DFT results

## Gd6O(CO3)6(OH)4 (space group P3)
HSE06 results
calculated least direct gap: 5.85 eV

## TlMg3In5Te12 (space group I-4), Ag_i defect
r²SCAN+rVV10 results
remark: may include the filling of a band
binding energy of one added Ag atom: -0.53 eV

## Y2WO6 (space group P2/c)
r²SCAN results
density: 6.78 g/cm³
energy above competing phases: -61 meV/atom
cohesive energy: 7.00 eV/atom
observed: Y2WO6 (P21/m): density 6630 kg/m³

## ZnBeSnSiN4 (space group Pc)
HSE06 results
calculated least direct gap: 3.68 eV
calculated band gap with spin-orbit coupling: 3.61 eV

## CsNO3 (space group Pnma)
r²SCAN+rVV10 results
calculated band gap: 4.02 eV

## PtAl7F24 (space group C2/m)
r²SCAN results
volume: 11.8 Å³ per atom

## Nb2O5 (space group Pmmn)
r²SCAN results
electronic permittivity by r2SCAN: 4.83

## KMg3Sn2Sb3O15 (space group P-3)
HSE06 results
calculated band gap: 4.37 eV

## KNa2Li6Sb3 (space group Immm)
r²SCAN results
net magnetic moment: 0.00 μB per atom

## NiSnF4 (space group P-1)
r²SCAN+U (on a learned potential's structures, which DFT didn't relax again where its forces were small, with any size correction from that potential's own relaxations) results
remark: here with no correction for the supercell's size
migration barrier for F by vacancies in all three directions: 0.89 eV

## Cs2Mg2CoSb3O12 (space group P-1)
r²SCAN results
shear modulus: 36 GPa
Young's modulus: 94 GPa

## Mg2HfTi2CN4 (space group C2/m)
r²SCAN results
net magnetic moment: 0.00 μB per atom

## Sc3ZrRh4SbTe3 (space group P-43m), (111) face
r²SCAN results
remark: may be polar
surface energy: 1.50 J/m²

## Ca11Co8PdGe12O48 (space group C2)
r²SCAN+U results
bulk modulus: 139 GPa

## LiMg2Zn3 (space group P6_3/mmc)
r²SCAN results
volume: 16.2 Å³ per atom

## WO3 (space group P4_12_12)
r²SCAN+U results
density: 5.69 g/cm³
energy above competing phases: 33 meV/atom
observed: WO3 (P21/c): density 7.1369 g/cm³ (specific gravity)